{"compound": "SrI2", "space_group": "Pnma", "method": "r²SCAN+rVV10", "Sr phonon band center [cm^-1]": 99, "I phonon band center [cm^-1]": 71}
{"compound": "24R-SiC", "method": "DFT-r2SCAN", "Si phonon band center [cm^-1]": 470, "C phonon band center [cm^-1]": 735}
{"compound": "YTiSbO6", "space_group": "P312", "method": "DFT-r2SCAN", "Y phonon band center [cm^-1]": 163, "Ti phonon band center [cm^-1]": 308, "Sb phonon band center [cm^-1]": 235, "O phonon band center [cm^-1]": 450}
{"compound": "La2ScAlO6", "space_group": "P21/c", "method": "DFT-r2SCAN", "La phonon band center [cm^-1]": 129, "Sc phonon band center [cm^-1]": 320, "Al phonon band center [cm^-1]": 410, "O phonon band center [cm^-1]": 407}
{"compound": "Hg4TeS3", "space_group": "Pmn21, No. 31", "method": "r²SCAN+rVV10", "Hg phonon band center [cm^-1]": 55, "Te phonon band center [cm^-1]": 112, "S phonon band center [cm^-1]": 234}
{"compound": "potassium manganese bromide KMnBr3", "space_group": "Pnma, No. 62", "method": "r²SCAN+U+rVV10", "K phonon band center [cm^-1]": 104, "Mn phonon band center [cm^-1]": 140, "Br phonon band center [cm^-1]": 100}
{"compound": "magnesium tin nitride MgSnN2", "space_group": "I-42d, No. 122", "method": "DFT-r2SCAN", "Mg phonon band center [cm^-1]": 328, "Sn phonon band center [cm^-1]": 187, "N phonon band center [cm^-1]": 527}
{"compound": "CaP6N12H4", "space_group": "Cmce, No. 64", "method": "DFT-r2SCAN", "Ca phonon band center [cm^-1]": 189, "P phonon band center [cm^-1]": 589, "N phonon band center [cm^-1]": 665, "H phonon band center [cm^-1]": 1652}
{"compound": "cobalt phosphide CoP", "space_group": "Pnma, No. 62", "method": "DFT-r2SCAN", "Co phonon band center [cm^-1]": 222, "P phonon band center [cm^-1]": 327}
{"compound": "bismuth copper platinum oxide Bi2CuPtO6", "space_group": "P21/c, No. 14", "method": "DFT-r2SCAN", "Bi phonon band center [cm^-1]": 103, "Cu phonon band center [cm^-1]": 195, "Pt phonon band center [cm^-1]": 191, "O phonon band center [cm^-1]": 409}
{"compound": "strontium zinc bismuth arsenide Sr2ZnBiAs", "space_group": "P21/m, No. 11", "method": "r²SCAN+rVV10", "Sr phonon band center [cm^-1]": 102, "Zn phonon band center [cm^-1]": 135, "Bi phonon band center [cm^-1]": 69, "As phonon band center [cm^-1]": 148}
{"compound": "lanthanum cobalt silicide LaCoSi", "space_group": "P4/nmm, No. 129", "method": "r²SCAN+rVV10", "La phonon band center [cm^-1]": 113, "Co phonon band center [cm^-1]": 202, "Si phonon band center [cm^-1]": 308}
{"compound": "sodium barium iridium oxide NaBa3IrO6", "space_group": "R-3c, No. 167", "method": "DFT-r2SCAN", "mean phonon frequency [cm^-1]": 263, "Debye characteristic temperature from the first moment of the phonon spectrum [K]": 504, "maximum phonon gap [cm^-1]": 15, "zero-point vibrational energy (ZPVE) [meV atom⁻¹]": 48.9, "specific heat at constant volume at 298 K [J g⁻¹ K⁻¹]": 0.323}
{"compound": "cadmium oxide CdO", "space_group": "I4/mcm, No. 140", "method": "DFT-r2SCAN", "Cd phonon band center [cm^-1]": 128, "O phonon band center [cm^-1]": 352}
{"compound": "manganese niobium fluoride MnNbF6", "space_group": "P-1, No. 2", "method": "r²SCAN+U", "Mn phonon band center [cm^-1]": 197, "Nb phonon band center [cm^-1]": 249, "F phonon band center [cm^-1]": 263}
{"compound": "MoC4O4F6", "space_group": "P-1", "method": "r²SCAN+U+rVV10", "Mo phonon band center [cm^-1]": 189, "C phonon band center [cm^-1]": 995, "O phonon band center [cm^-1]": 530, "F phonon band center [cm^-1]": 383}
{"compound": "niobium fluoride NbF4", "space_group": "I4/mmm, No. 139", "method": "r²SCAN+rVV10", "Nb phonon band center [cm^-1]": 245, "F phonon band center [cm^-1]": 295}
{"compound": "Ca4LuO(BO3)3", "space_group": "Cm, No. 8", "method": "DFT-r2SCAN", "Ca phonon band center [cm^-1]": 228, "Lu phonon band center [cm^-1]": 126, "B phonon band center [cm^-1]": 905, "O phonon band center [cm^-1]": 464}
{"compound": "eta carbide (Fe2C)", "method": "DFT-r2SCAN", "Fe phonon band center [cm^-1]": 226, "C phonon band center [cm^-1]": 567}
{"compound": "bismuth cobalt ruthenium oxide Bi2CoRuO8", "space_group": "Cmmm, No. 65", "method": "r²SCAN+U", "Bi phonon band center [cm^-1]": 141, "Co phonon band center [cm^-1]": 204, "Ru phonon band center [cm^-1]": 246, "O phonon band center [cm^-1]": 397}
{"compound": "YAcO2Se", "space_group": "P4mm, No. 99", "method": "DFT-r2SCAN", "Y phonon band center [cm^-1]": 192, "Ac phonon band center [cm^-1]": 102, "O phonon band center [cm^-1]": 378, "Se phonon band center [cm^-1]": 124}
{"compound": "ZnTiTeO6", "space_group": "P-31c, No. 163", "method": "DFT-r2SCAN", "Zn phonon band center [cm^-1]": 129, "Ti phonon band center [cm^-1]": 305, "Te phonon band center [cm^-1]": 245, "O phonon band center [cm^-1]": 469}
{"compound": "Ga4SnSb2Se", "space_group": "I-42m, No. 121", "method": "r²SCAN+rVV10", "Ga phonon band center [cm^-1]": 158, "Sn phonon band center [cm^-1]": 129, "Sb phonon band center [cm^-1]": 130, "Se phonon band center [cm^-1]": 142}
{"compound": "CsSr(N3)3", "space_group": "C2/c, No. 15", "method": "DFT-r2SCAN", "Cs phonon band center [cm^-1]": 56, "Sr phonon band center [cm^-1]": 122, "N phonon band center [cm^-1]": 629}
{"compound": "CrCoPt2 intermetallic", "space_group": "P4/mmm, No. 123", "method": "DFT-r2SCAN", "Cr phonon band center [cm^-1]": 215, "Co phonon band center [cm^-1]": 189, "Pt phonon band center [cm^-1]": 123}
{"compound": "BaCrP2O7", "space_group": "P-1, No. 2", "method": "r²SCAN+U", "Ba phonon band center [cm^-1]": 96, "Cr phonon band center [cm^-1]": 228, "P phonon band center [cm^-1]": 637, "O phonon band center [cm^-1]": 511}
{"compound": "K2Cu2GeS4", "space_group": "P2/c, No. 13", "method": "DFT-r2SCAN", "K phonon band center [cm^-1]": 104, "Cu phonon band center [cm^-1]": 96, "Ge phonon band center [cm^-1]": 203, "S phonon band center [cm^-1]": 232}
{"compound": "C4H6ClLiO6", "space_group": "P-1", "method": "r²SCAN+rVV10", "Li phonon band center [cm^-1]": 417, "H phonon band center [cm^-1]": 1692, "C phonon band center [cm^-1]": 855, "O phonon band center [cm^-1]": 500, "Cl phonon band center [cm^-1]": 648}
{"compound": "quadruple perovskite YCu3Co4O12", "method": "r²SCAN+U", "Y phonon band center [cm^-1]": 173, "Cu phonon band center [cm^-1]": 288, "Co phonon band center [cm^-1]": 335, "O phonon band center [cm^-1]": 509}
{"compound": "praseodymium iridium germanide PrIr2Ge2", "space_group": "P4/nmm, No. 129", "method": "DFT-r2SCAN", "Pr phonon band center [cm^-1]": 103, "Ir phonon band center [cm^-1]": 118, "Ge phonon band center [cm^-1]": 194}
{"compound": "HgBeTe2", "space_group": "Pna21", "method": "r²SCAN+rVV10", "Hg phonon band center [cm^-1]": 63, "Be phonon band center [cm^-1]": 419, "Te phonon band center [cm^-1]": 115}
{"compound": "BaCaSi", "space_group": "Pnma", "method": "DFT-r2SCAN", "Ba phonon band center [cm^-1]": 69, "Ca phonon band center [cm^-1]": 156, "Si phonon band center [cm^-1]": 185}